Computed values

Na3BaCa2P2Sb [Amm2] by DFT-HSE06 (remark: doubtful: it includes the strain energy of another functional's geometry) -> energy of mixing ΔE_mix (reference states: Na3Ba3P2Sb and Na3Ca3P2Sb, both in space group P-62m) 10.46 meV/atom